## 4H-CSi, Mg atom occupying a Si lattice site complexed with a Si-on-C antisite (Mg_Si–Si_C), on the quasi-cubic site of C and the quasi-cubic site of Si, net spin 0 μB at charge 0 and 1 μB at charge -1
r²SCAN results
remark: such energies were too low in their lab check
E_em^vert (e⁻ capture, initial q = 0): 1.15 eV
Franck-Condon photoionization energy for electron release from charge -1: 1.78 eV
photon energy of vertical emission on hole capture at charge -1, if radiative: 0.83 eV
optical ionization energy (vertical) for hole detrapping from charge 0: 1.46 eV

## HfZrO4 (space group Pc), W on Hf's site next to interstitial H, net spin 1 μB at charge 0 and 2 μB at charge -1, in a metastable form at charge -1
HSE06 results
remark: the host also self-traps holes; such energies were too low in their lab check
photon energy of vertical emission on hole capture at charge -1, if radiative: 2.77 eV

## m-HfO2, Ba atom occupying a Hf lattice site complexed with an O-site vacancy (Ba_Hf–V_O), O site with Hf coordination number 3 and average bond distance 2.08 Å, supercell moment 1 μB for charge +1, 0 μB for charge 0
HISS results
remark: one charge is never the lowest (negative U); such values missed their lab check
E_em^vert (e⁻ capture, initial q = +1): 3.94 eV

## A-type La2O3, Ni atom occupying a La lattice site (Ni_La), overall spin moment 3 μB when the defect charge is 0, 2 μB when it is -1
HISS results
remark: the host also self-traps holes; such values missed their lab check
photon energy of vertical emission on hole capture at charge -1, if radiative: 0.43 eV
optical ionization energy (vertical) for hole detrapping from charge 0: 3.35 eV

## alpha-Al2O3 (space group R-3c), oxygen divacancy (V_O–V_O), overall spin moment 0 μB when the defect charge is +2, 1 μB when it is +1
HISS results
remark: such values missed their lab check
E_em^vert (e⁻ capture, initial q = +2): 3.80 eV
Franck-Condon photoionization energy for electron release from charge +1: 6.18 eV
photon energy of vertical emission on hole capture at charge +1, if radiative: 3.27 eV
optical ionization energy (vertical) for hole detrapping from charge +2: 5.65 eV

## wurtzite GaN (space group P63mc), Ta in an interstitial position (Ta_i), overall spin moment 0 μB when the defect charge is +3, 1 μB when it is +2
DD-r2SCAN results
remark: the same atoms are lower as another defect; such values missed their lab check
E_em^vert (e⁻ capture, initial q = +3): 0.64 eV
Franck-Condon photoionization energy for electron release from charge +2: 1.96 eV
photon energy of vertical emission on hole capture at charge +2, if radiative: 1.73 eV
optical ionization energy (vertical) for hole detrapping from charge +3: 3.05 eV

## wurtzite AlN (space group P63mc), Ge atom occupying an Al lattice site complexed with a N-site vacancy (Ge_Al–V_N), overall spin moment 0 μB when the defect charge is -2, 1 μB when it is -3
DD-r2SCAN results
remark: such values missed their lab check
E_em^vert (e⁻ capture, initial q = -2): 0.42 eV
Franck-Condon photoionization energy for electron release from charge -3: 2.31 eV
photon energy of vertical emission on hole capture at charge -3, if radiative: 4.34 eV
optical ionization energy (vertical) for hole detrapping from charge -2: 6.23 eV